Simulation summary

Formula & Case & Functional & Remark & VBO (SnSe2 − polar layer) [eV] & SnSe2 VBM with respect to the vacuum level below the polar layer [eV] & Conduction band offset of SnSe2 relative to the polar layer [eV] & SnSe2 conduction band edge position versus the vacuum level outside the polar layer's bottom surface [eV] \\
\hline
ML SnSe2/ML Al2Se3 vdW heterostructure (Al2Se3 in the polar α-In2Se3 phase) & 1×1 on 1×1 supercell, polar layer strained to match, polarization pointing away from SnSe2, which sits on the sixfold-coordinated side & rev-vdW-DF2 & not checked against measurements & 0.700 & -4.399 & -0.169 & -3.672 \\